CoAgAl2(110) (P4/mmm, tetragonal) (8.1 Å film) was studied in PET-OMat-S (machine-learned potential), where its surface formation energy equals 1.33 J m-2. A substitutional Ti dopant (Ti(Cr)) in bcc chromium (3.12% Ti) was studied in DFT-PBE, where its density of states N(E) averaged over approximately EF ± 0.4 eV equals 0.720 states/eV per atom. SiGe (Pmma, orthorhombic) was studied in SevenNet-l3i5 (machine-learned potential), where its volume per atom equals 21.9 Å3/atom. Within DFT-PBEsol, CuPt-type PtAg(10-10) (4.9 Å film) is found to have a calculated E_gap of 0.00 eV. PbSnS2(100) (C2/m, monoclinic) (14.4 Å film) was studied in DFT-PBE, where its conduction band minimum below the vacuum level equals 4.09 eV. chalcopyrite zinc germanium arsenide(110) (10.2 Å film) was studied in optB86b-vdW, where its ionization energy equals 5.08 eV. wurtzite indium nitride was studied in DFT-HSE06, where its calculated widest gap in the density of states around EF equals 0.574 eV and its calculated HOMO-LUMO gap equals 0.574 eV. In experiments on it, the band gap is 0.7 eV (300 K, direct). Au incorporated on the Zn sublattice (Au(Zn)) in Ag2Zn (I4/mmm, tetragonal) (1 in 9) was studied in DFT-PBE, where its density of states N(E) averaged over approximately EF ± 0.4 eV equals 0.266 states/eV per atom.